First-principles data

At the DFT-PBEsol level, cadmium diarsenide [I4122] (under uniaxial strain of +1.6% in the [001] direction, other dimensions fixed) shows a frequency of the lowest Γ-point optical mode (negative values denote imaginary frequencies) of 48.55 cm^-1.

At the DFT-PBEsol level, GaIn2P2As [Cm] shows a frequency of the lowest Γ-point optical mode (negative values denote imaginary frequencies) of 57.80 cm^-1, a direction-averaged lattice contribution to the thermal conductivity at room temperature of 22.59 W/m-K and an average κL at room temperature (isotopically pure) of 22.74 W/m-K.

According to DFT (r2SCAN), Ca2AuO2Br [R-3m] (-1.5% biaxial strain in the (0001) plane) has a frequency of the lowest Γ-point optical mode (negative values denote imaginary frequencies) of 72.60 cm^-1, a mean electronic dielectric constant ε∞ of 4.096, a long-wavelength refractive index n∞ averaged over polarisation directions of 2.024 and a double refraction (ne − no) of -0.052.

At the DFT (r2SCAN) level, monoclinic gallium sesquioxide ([010] axis strained uniaxially by +2%) shows a frequency of the lowest Γ-point optical mode (negative values denote imaginary frequencies) of 110.0 cm^-1, a direction-averaged lattice contribution to the thermal conductivity at room temperature of 14.61 W/m-K and an average κL at room temperature (isotopically pure) of 14.73 W/m-K. Measurements on unstrained Ga2O3 (β, C2/m) find a thermal conductivity of 0.2 W/(cm K).

At the PET-OMat-S+D3(BJ) (machine-learned potential) level, ZrSe2I2 [C2/m] shows a frequency of the lowest Γ-point optical mode (negative values denote imaginary frequencies) of 46.38 cm^-1.

According to DFT (r2SCAN), PbCs2Br6 [Fm-3m] has a frequency of the lowest Γ-point optical mode (negative values denote imaginary frequencies) of 28.20 cm^-1.

At the SevenNet-l3i5 (machine-learned potential) level, In3CuN2S2 [P-4m2] shows a frequency of the lowest Γ-point optical mode (negative values denote imaginary frequencies) of 64.78 cm^-1.

According to PET-MAD-S 1.6 (machine-learned potential), Si3C [C2/m] has a frequency of the lowest Γ-point optical mode (negative values denote imaginary frequencies) of 101.7 cm^-1.

According to SevenNet-l3i5 (machine-learned potential), Ir2ZrCa [P4/mmm] has a frequency of the lowest Γ-point optical mode (negative values denote imaginary frequencies) of 75.29 cm^-1.

At the DFT-PBEsol level, tricalcium tungstate [P21/c] ([100], [010] shear strain component = +1.5%) shows a frequency of the lowest Γ-point optical mode (negative values denote imaginary frequencies) of 70.69 cm^-1, a mean electronic dielectric constant ε∞ of 4.425 and a long-wavelength refractive index n∞ averaged over polarisation directions of 2.103.

At the DFT-PBEsol level, GaB2P3 [P3m1] (at 8 gigapascals) shows a frequency of the lowest Γ-point optical mode (negative values denote imaginary frequencies) of 95.44 cm^-1.

At the DFT-PBEsol level, NbLi3S3Te [R3m] (biaxial ε∥ = +2%, (0001) plane) shows a frequency of the lowest Γ-point optical mode (negative values denote imaginary frequencies) of 54.66 cm^-1, a mean electronic dielectric constant ε∞ of 3.592 and a long-wavelength refractive index n∞ averaged over polarisation directions of 1.895.

At the DFT-PBEsol level, BaLi2SbP [I4mm] shows a frequency of the lowest Γ-point optical mode (negative values denote imaginary frequencies) of 67.86 cm^-1.

At the SevenNet-l3i5+D3(BJ) (machine-learned potential) level, LaSeO3H [P21/m] (keeping the LaSeO3F lattice) shows a frequency of the lowest Γ-point optical mode (negative values denote imaginary frequencies) of 30.89 cm^-1.

At the PET-OMat-S (machine-learned potential) level, LiIn4I5 [R-3m] (keeping the Ag4LiI5 lattice) shows a frequency of the lowest Γ-point optical mode (negative values denote imaginary frequencies) of 42.60 cm^-1.

At the DFT-PBEsol level, zircon-type LuVO4 [I41/amd] shows a frequency of the lowest Γ-point optical mode (negative values denote imaginary frequencies) of 93.14 cm^-1, a mean electronic dielectric constant ε∞ of 4.494, a long-wavelength refractive index n∞ averaged over polarisation directions of 2.120 and a double refraction (ne − no) of 0.195.